Computed values

We ran r²SCAN on Sc$_{2}$Mg$_{2}$Ti (I4/mmm, no. 139) and found that its magnetic moment per atom is 0.00 μB per atom. When LiH$_{2}$SeI (Pmma, no. 51) is calculated with r2SCAN+D4, the magnetic moment per atom is 0.00 μB per atom. When YFeCo$_{3}$B (P6/mmm, no. 191) is calculated with r²SCAN, the magnetic moment per atom is 0.00 μB per atom. Experiment gives it a saturation moment per atom of 0.717 μB. We ran r²SCAN on SrAu$_{2}$SnS$_{4}$ (I222, no. 23) and found that its magnetic moment per atom is 0.00 μB per atom. When Ag2BeSnTe4 (I-42m) is calculated with r2SCAN+rVV10, the magnetic moment per atom is 0.00 μB per atom. We ran r²SCAN on defect chalcopyrite CdAl$_{2}$Te$_{4}$ (I-4, no. 82) and found that its magnetic moment per atom is 0.00 μB per atom. We ran r2SCAN+rVV10 on BaCuBi (P63/mmc) and found that its magnetic moment per atom is 0.00 μB per atom. When BaMoO$_{3}$ (P4/mmm, no. 123) is calculated with r2SCAN+U, the magnetic moment per atom is 0.00 μB per atom.